Simulation summary

We ran DFT (r2SCAN) on an extra Ir atom in densified amorphous SiO2 (defect charge 0, energetically preferred site of each cell, arithmetic mean over cells) (remark: the glass is a bond-switching model) and found that its Q_B(Ir) is -0.10 e and its N↑ − N↓ is 1 μ_B.

We ran r2SCAN on r2SCAN+rVV10 geometries on a surface Ir atom (bonded to 9 Ir, and to Cl of the adsorbate; 0.1 Å above the adsorbate-free surface's top heavy atom; one of 4 alike) beside intact adsorbed SnCl4 on bare Ir(111) (coverage 0.98 per nm²) (remark: partly dissociated, with a bond stretched by over 18%; at best metastable, as a reacted form is lower) and found that its ground-state partial charge on Ir from Bader analysis is 0.12 e and its Ir Bader charge (core-hole state, incl. hole charge) is -0.05 e.

We ran DFT (r2SCAN) on Ir at the Al position in tetragonal TiAlN2 (No. 141) (atomically ordered alloy) and found that its net Bader charge of iridium is 0.99 e, its magnetic moment on the Ir atom is 0 μ_B, its relaxation volume is 4.1 Å^3 and its shortest iridium-nitrogen distance is 2.09 Å.

When migration of the Ir interstitial in hexagonal tungsten carbide (WC) (No. 187) is calculated with DFT (r2SCAN), the net atomic charge of Ir from Bader analysis, lowest-energy state is -0.62 e, the μ(Ir) in the lowest-energy state is 0 μ_B, the relaxation volume in the lowest-energy state is 24.3 Å^3, the d_min(Ir-C) in the lowest-energy configuration is 1.88 Å and the d_min(Ir-W) in the lowest-energy configuration is 2.35 Å.

We ran DFT (r2SCAN) on Ir at the Ga position in cubic gallium arsenide (charge +2, atom: Ir with 4 As at 2.37 to 2.38 Å, part of the defect) and found that its ground-state q_Bader(Ir) is -0.27 e.